Computed values

formula  space group  system  method  remark  result
zirconium(III) nitride  Fm-3m  (111) cleavage, cleavage between adjacent N and Zr planes spaced 1.32 Å apart  PBEsol on rescaled r²SCAN geometries  not checked against measurements; may be of another magnetic state  ideal work of separation to form two surfaces relaxed with (1×1) periodicity 6.50 J m⁻²; rigid W_sep (both faces together, unrelaxed) 9.72 J m⁻²; critical stress σ_c for rigid cleavage, estimated at the r²SCAN peak-stress opening 56.6 GPa
iridium  Fm-3m  cleavage fracture on a (111) plane decorated with Rh_Ir substitutional defects, 3.91 Rh atoms/nm² (1 per 4 primitive surface cells), charge-neutral supercell, cleaved between atomic layers 2.22 Å apart  RPBE on rescaled r²SCAN geometries  not checked against measurements  energy per unit cross-sectional area to cleave into two relaxed surfaces 4.13 J m⁻²
Cu  Fm-3m  cleavage through a sheet of Al on Cu sites in the (111) plane, 9.04 Al per nm² or 1 per 2 primitive cells of the plane, neutral cell, cut between atomic planes 2.06 Å apart  RPBE on rescaled r²SCAN geometries  not checked against measurements  energy per unit cross-sectional area to cleave into two relaxed surfaces 2.03 J m⁻²
molybdenum  Im-3m  cleavage fracture on a (100) plane decorated with In_Mo substitutional defects, 2.52 In atoms/nm² (1 per 4 primitive surface cells), charge-neutral supercell, cleaved between atomic layers 1.58 Å apart  DFT (r2SCAN)  not checked against measurements; r2SCAN probably overstates the clean faces' magnetism  energy per unit cross-sectional area to cleave into two relaxed surfaces 5.62 J m⁻²
elemental ruthenium  P6_3/mmc  cleavage fracture on a (0001) plane decorated with Se_Ru substitutional defects, 3.95 Se atoms/nm² (1 per 4 primitive surface cells), charge-neutral supercell, cleaved between atomic layers 2.13 Å apart  RPBE on rescaled r²SCAN geometries  not checked against measurements  energy per unit cross-sectional area to cleave into two relaxed surfaces 3.19 J m⁻²